DFT results

HSE06 run on ordered Hg₀.₅Zn₀.₅As₂ (Pc) finished: computed smallest direct band-gap energy E_g,dir = 1.26 eV
HSE06 run on strontium magnesium telluride (SrMgTe₂) (I4̄2d) finished: computed smallest direct band-gap energy E_g,dir = 2.65 eV, computed band gap with SOC = 2.52 eV, density ρ = 4.16 g/cm^3, energy relative to competing phases = 153 meV per atom
HSE06 run on lithium copper oxide (Li₂₂Cu₄O₁₃) (I4/m) finished: computed smallest direct band-gap energy E_g,dir = 4.34 eV
HSE06 run on ZrPS₄Cl (P1̄) finished: computed smallest direct band-gap energy E_g,dir = 2.41 eV
HSE06 run on Mo₂SiO₅ (R32) finished: computed smallest direct band-gap energy E_g,dir = 1.86 eV, density ρ = 5.11 g/cm^3
HSE06 run on strontium carbide (SrC₂) (P2/c) finished: computed smallest direct band-gap energy E_g,dir = 1.19 eV
r2SCAN+U run on yttrium aluminum vanadium oxide (Y₃Al₃V₂O₁₂) (Ia3̄d) finished: computed smallest direct band-gap energy E_g,dir = 1.60 eV
HSE06 run on Zr2TiO6 (P-1) finished: computed smallest direct band-gap energy E_g,dir = 4.72 eV
r2SCAN run on rubidium titanium cadmium arsenide (RbTiCdAs₂) (Cccm) finished: computed smallest direct band-gap energy E_g,dir = 0.27 eV
HSE06+D3 run on cadmium telluride (CdTe) (Pa3̄) finished: computed smallest direct band-gap energy E_g,dir = 0.92 eV, computed band gap with SOC = 0.65 eV, density ρ = 6.62 g/cm^3, energy relative to competing phases = 41 meV per atom [experiment: CdTe (cubic, F-43m): density 5.86 g/cm³; CdTe (phase not stated): band gap 1.44 eV (300 K, direct; zincblende and wurtzite not distinguished); CdTe (sphalerite, F-43m): band gap 1.5 eV (at Γ)]
HSE06 run on magnesium beryllium sulfide (MgBe₂S₃) (Cc) finished: computed smallest direct band-gap energy E_g,dir = 4.38 eV
HSE06 run on majindeite (Mg₂Mo₃O₈) finished: computed smallest direct band-gap energy E_g,dir = 3.04 eV, density ρ = 5.46 g/cm^3
HSE06 run on lead technetium oxide (PbTcO₃) (R3̄c) finished: computed smallest direct band-gap energy E_g,dir = 2.59 eV
HSE06 run on Li2BeF4 (Pnma) finished: computed smallest direct band-gap energy E_g,dir = 11.05 eV
r2SCAN+U+rVV10 run on Co₂In₂ZrTeO₁₀ (P2₁/c) finished: computed smallest direct band-gap energy E_g,dir = 2.07 eV
r2SCAN+U run on copper cobalt oxide (CuCo₂O₃) (P3m1) finished: computed smallest direct band-gap energy E_g,dir = 1.65 eV
r2SCAN+rVV10 run on bismuth scandium selenide (BiScSe₃) (P2₁/m) finished: computed smallest direct band-gap energy E_g,dir = 1.49 eV
r2SCAN+rVV10 run on aluminum zirconium molybdenum sulfide (AlZrMoS₅) (Pca2₁) finished: computed smallest direct band-gap energy E_g,dir = 0.25 eV
HSE06 run on YSc5N6 (C2/m) finished: computed smallest direct band-gap energy E_g,dir = 1.85 eV
r2SCAN+rVV10 run on Ag2MgO2 (P41212) finished: computed smallest direct band-gap energy E_g,dir = 1.02 eV
r2SCAN run on calcium zirconium oxide (Ca₃ZrO₅) (Pmc2₁) finished: computed smallest direct band-gap energy E_g,dir = 3.60 eV
r2SCAN+rVV10 run on lanthanum yttrium hafnium selenide (LaYHfSe₅) (P2₁/c) finished: computed smallest direct band-gap energy E_g,dir = 1.03 eV
HSE06 run on SrLa2Al2VO9 (I4/mmm) finished: computed smallest direct band-gap energy E_g,dir = 0.99 eV, density ρ = 6.21 g/cm^3, energy relative to competing phases = 48 meV per atom
r2SCAN+U run on copper gallium oxide (Cu₂GaO₄) (Imma) finished: computed smallest direct band-gap energy E_g,dir = 0.57 eV
r2SCAN run on barium tin molybdenum oxide (BaSnMoO₆) (P1̄) finished: computed smallest direct band-gap energy E_g,dir = 2.94 eV
HSE06 run on zinc gold indium oxide (Zn₃AuInO₅) (P3m1) finished: computed smallest direct band-gap energy E_g,dir = 2.28 eV, computed band gap with SOC = 1.05 eV
r2SCAN+rVV10 run on CuAsSe₂ (P3m1) finished: computed smallest direct band-gap energy E_g,dir = 0.68 eV
HSE06 run on NiCoMnMo4B7N7Se2S6Cl6 (P3) finished: computed smallest direct band-gap energy E_g,dir = 1.86 eV
r2SCAN run on yttrium copper hafnium oxide (Y₂CuHfO₆) (Ibca) finished: computed smallest direct band-gap energy E_g,dir = 1.82 eV
HSEsol run on LiTi(HF₂)F₄ (C2/c) finished: computed smallest direct band-gap energy E_g,dir = 6.89 eV, density ρ = 2.10 g/cm^3, energy relative to competing phases = 5 meV per atom
r2SCAN+U run on iron molybdenum oxide (FeMoO₄) (Cc) finished: computed smallest direct band-gap energy E_g,dir = 1.34 eV
HSE06 run on barium silver oxide (Ba₂AgO₃) (Immm) finished: computed smallest direct band-gap energy E_g,dir = 1.31 eV